Calculated properties

lautite (CuAsS) (space group Pnma, no. 62)
functional: DFT-PBEsol
density of states within about 0.4 eV of the Fermi level: 0.105 states/eV per atom

La2Ir3NiAs2P2 (space group P-4m2, no. 115), 1/1 SL
functional: PBEsol+DMFT
largest lasting moment of a d shell in the paramagnet: 0.100 μB
largest instantaneous moment of a d shell: 0.995 μB
mass enhancement of the quasiparticles: 1.084

Ti2W4MnCo (space group P-4m2, no. 115), 1/1 SL
functional: MACE-MPA-0 (machine-learned potential)
elastic Debye temperature: 326.2 K

WV2Re2Al (space group Pm, no. 6), 2/2 SL
functional: DFT-r2SCAN
density of states within about 0.4 eV of the Fermi level: 0.547 states/eV per atom

Ba2LiCuAs2 (space group C2/m, no. 12), 1/1 SL
functional: r²SCAN-L
remark: doubtful: it includes the strain energy of another functional's geometry
formation energy: -0.91 eV/atom

orthorhombic KNbO3
functional: mBJ
mean electron effective mass: 0.66 m_e

YTi2Co (space group P21/m, no. 11)
functional: DFT-PBEsol
formation energy: -0.14 eV/atom

ZrPdPtSiGe (space group C222, no. 21), 2/2 SL
functional: PET-OMAD-S (machine-learned potential)
volume: 16.2 Å³/atom